We ran r2SCAN+rVV10 on BeHCl in Cmc21 and found that its formation energy is -0.9 eV/atom.